First-principles data

Si3Ni2 in I4/mmm
functional: BEEF-vdW
electronic DOS in a window of about ±0.2 eV centered on the Fermi energy: 0.410 states/eV per atom

AuIn4Sb5 in R3m
functional: HISS
electronic DOS in a window of about ±0.2 eV centered on the Fermi energy: 0.312 states/eV per atom

rock-salt GaTe in Fm-3m, -3% [111] uniaxial strain
functional: revTPSS
electronic DOS in a window of about ±0.2 eV centered on the Fermi energy: 0.397 states/eV per atom
average v_F: 11.34 10⁵ m/s
E(ε) − E(0): 2.472 meV atom⁻¹
σ (uniaxial, tension positive): -1.290 GPa

Mo3Ir in Pm-3n
functional: LDA
electronic DOS in a window of about ±0.2 eV centered on the Fermi energy: 1.145 states/eV per atom

Zr3Ta in Pmm2
functional: rVV10
electronic DOS in a window of about ±0.2 eV centered on the Fermi energy: 1.126 states/eV per atom
average v_F: 3.398 10⁵ m/s

W2Ta in Cmcm
functional: TASK
electronic DOS in a window of about ±0.2 eV centered on the Fermi energy: 0.395 states/eV per atom

tetragonal CuSrO2, +0.75% [100] uniaxial strain
functional: r²SCAN+D3(BJ)
electronic DOS in a window of about ±0.2 eV centered on the Fermi energy: 0.174 states/eV per atom
average v_F: 6.913 10⁵ m/s

MnFe2Si in Fm-3m, +2.4% shear strain between [110] and [001]
functional: LDA
electronic DOS in a window of about ±0.2 eV centered on the Fermi energy: 0.983 states/eV per atom
average v_F: 1.370 10⁵ m/s
spin polarisation of the electronic states near the Fermi level: 97.70 %
highest spin moment of any atom: 2.774 Bohr magnetons

GaGeSb in P-3m1
functional: HSE12s+SOC
electronic DOS in a window of about ±0.2 eV centered on the Fermi energy: 0.027 states/eV per atom

PdAuO2 in P63/mmc
functional: PBEsol
electronic DOS in a window of about ±0.2 eV centered on the Fermi energy: 0.673 states/eV per atom

Ga2AlPd2Y in P-3m1
functional: r2SCAN
electronic DOS in a window of about ±0.2 eV centered on the Fermi energy: 0.456 states/eV per atom
direction-averaged ω_p: 5.532 eV
bare in-plane plasma frequency ω_p,ab: 5.921 eV
ω_p ∥ c: 4.655 eV
directionally averaged resistivity–mean free path product: 11.21 10⁻¹⁶ Ω m²
basal-plane ρλ: 9.951 10⁻¹⁶ Ω m²

GaCu3 in Pm-3m
functional: PBEsol+SOC
electronic DOS in a window of about ±0.2 eV centered on the Fermi energy: 0.293 states/eV per atom
average v_F: 10.66 10⁵ m/s

NbGe in P63/mmc
functional: rSCAN
electronic DOS in a window of about ±0.2 eV centered on the Fermi energy: 0.878 states/eV per atom
average v_F: 4.642 10⁵ m/s

CuSn in R-3m
functional: LDA
electronic DOS in a window of about ±0.2 eV centered on the Fermi energy: 0.352 states/eV per atom
average v_F: 12.84 10⁵ m/s
relative total energy (P63/mmc phase taken as zero): 208.2 meV atom⁻¹

211 MAX phase AlTi2C
functional: LDA
electronic DOS in a window of about ±0.2 eV centered on the Fermi energy: 0.339 states/eV per atom

GaHf2Si3 in R-3m, constrained to the Hf2GaAl3 lattice
functional: optB88-vdW
electronic DOS in a window of about ±0.2 eV centered on the Fermi energy: 0.581 states/eV per atom